{"compound": "Al2TeO6", "space_group": "P42/mnm", "method": "r²SCAN", "√⟨u²⟩ per Cartesian component for Al at 298 K [Å]": 0.055, "√⟨u²⟩ per Cartesian component for Te at 298 K [Å]": 0.043, "√⟨u²⟩ per Cartesian component for O at 298 K [Å]": 0.062}
{"compound": "hexagonal antiperovskite Ba3SbN", "space_group": "P63/mmc", "method": "r²SCAN+rVV10", "√⟨u²⟩ per Cartesian component for Ba at 298 K [Å]": 0.133, "√⟨u²⟩ per Cartesian component for Sb at 298 K [Å]": 0.122, "√⟨u²⟩ per Cartesian component for N at 298 K [Å]": 0.116}
{"compound": "Zn3MnFe8O16", "space_group": "P-4m2", "method": "r²SCAN+U", "√⟨u²⟩ per Cartesian component for Zn at 298 K [Å]": 0.073, "√⟨u²⟩ per Cartesian component for Mn at 298 K [Å]": 0.072, "√⟨u²⟩ per Cartesian component for Fe at 298 K [Å]": 0.068, "√⟨u²⟩ per Cartesian component for O at 298 K [Å]": 0.071}
{"compound": "Cu6GeNbS8", "space_group": "P63mc", "method": "r²SCAN", "√⟨u²⟩ per Cartesian component for Cu at 298 K [Å]": 0.117, "√⟨u²⟩ per Cartesian component for Ge at 298 K [Å]": 0.088, "√⟨u²⟩ per Cartesian component for Nb at 298 K [Å]": 0.085, "√⟨u²⟩ per Cartesian component for S at 298 K [Å]": 0.096}
{"compound": "Tm2SiO5", "space_group": "P21/c", "method": "r²SCAN", "√⟨u²⟩ per Cartesian component for Tm at 298 K [Å]": 0.065, "√⟨u²⟩ per Cartesian component for Si at 298 K [Å]": 0.061, "√⟨u²⟩ per Cartesian component for O at 298 K [Å]": 0.080}
{"compound": "Mo2Co21B6", "space_group": "Fm-3m", "method": "r²SCAN", "√⟨u²⟩ per Cartesian component for Mo at 298 K [Å]": 0.059, "√⟨u²⟩ per Cartesian component for Co at 298 K [Å]": 0.060, "√⟨u²⟩ per Cartesian component for B at 298 K [Å]": 0.069}
{"compound": "BaGa2Te4", "space_group": "P4/nbm", "method": "r²SCAN+rVV10", "√⟨u²⟩ per Cartesian component for Ba at 298 K [Å]": 0.132, "√⟨u²⟩ per Cartesian component for Ga at 298 K [Å]": 0.120, "√⟨u²⟩ per Cartesian component for Te at 298 K [Å]": 0.120}
{"compound": "Y3ScO6", "space_group": "R-3", "method": "r²SCAN", "√⟨u²⟩ per Cartesian component for Y at 298 K [Å]": 0.063, "√⟨u²⟩ per Cartesian component for Sc at 298 K [Å]": 0.065, "√⟨u²⟩ per Cartesian component for O at 298 K [Å]": 0.075}
{"compound": "ZnCrIrO6", "space_group": "P42nm", "method": "r²SCAN", "√⟨u²⟩ per Cartesian component for Zn at 298 K [Å]": 0.074, "√⟨u²⟩ per Cartesian component for Cr at 298 K [Å]": 0.062, "√⟨u²⟩ per Cartesian component for Ir at 298 K [Å]": 0.051, "√⟨u²⟩ per Cartesian component for O at 298 K [Å]": 0.074}
{"compound": "heidornite (Na2Ca3B5O8(SO4)2(OH)2Cl)", "method": "r²SCAN", "√⟨u²⟩ per Cartesian component for Na at 298 K [Å]": 0.141, "√⟨u²⟩ per Cartesian component for Ca at 298 K [Å]": 0.091, "√⟨u²⟩ per Cartesian component for H at 298 K [Å]": 0.165, "√⟨u²⟩ per Cartesian component for B at 298 K [Å]": 0.077, "√⟨u²⟩ per Cartesian component for S at 298 K [Å]": 0.084, "√⟨u²⟩ per Cartesian component for Cl at 298 K [Å]": 0.126}
{"compound": "HoPdZn", "space_group": "P-62m", "method": "r²SCAN", "√⟨u²⟩ per Cartesian component for Ho at 298 K [Å]": 0.095, "√⟨u²⟩ per Cartesian component for Pd at 298 K [Å]": 0.104, "√⟨u²⟩ per Cartesian component for Zn at 298 K [Å]": 0.111}
{"compound": "Rb2PdH4", "space_group": "P42/mnm", "method": "r²SCAN", "√⟨u²⟩ per Cartesian component for Rb at 298 K [Å]": 0.175, "√⟨u²⟩ per Cartesian component for Pd at 298 K [Å]": 0.149, "√⟨u²⟩ per Cartesian component for H at 298 K [Å]": 0.220}
{"compound": "Sc6IrO12", "space_group": "R-3", "method": "r²SCAN", "√⟨u²⟩ per Cartesian component for Sc at 298 K [Å]": 0.070, "√⟨u²⟩ per Cartesian component for Ir at 298 K [Å]": 0.052, "√⟨u²⟩ per Cartesian component for O at 298 K [Å]": 0.080}
{"compound": "Zr3AlC", "space_group": "Cmcm", "method": "r²SCAN", "√⟨u²⟩ per Cartesian component for Zr at 298 K [Å]": 0.064, "√⟨u²⟩ per Cartesian component for Al at 298 K [Å]": 0.081, "√⟨u²⟩ per Cartesian component for C at 298 K [Å]": 0.069}
{"compound": "Ba3NbF10", "space_group": "Cmcm", "method": "r²SCAN", "√⟨u²⟩ per Cartesian component for Ba at 298 K [Å]": 0.096, "√⟨u²⟩ per Cartesian component for Nb at 298 K [Å]": 0.077, "√⟨u²⟩ per Cartesian component for F at 298 K [Å]": 0.117}
{"compound": "Ba6Te3SeS2", "space_group": "C2/m", "method": "r²SCAN+rVV10", "√⟨u²⟩ per Cartesian component for Ba at 298 K [Å]": 0.109, "√⟨u²⟩ per Cartesian component for Te at 298 K [Å]": 0.110, "√⟨u²⟩ per Cartesian component for Se at 298 K [Å]": 0.111, "√⟨u²⟩ per Cartesian component for S at 298 K [Å]": 0.114}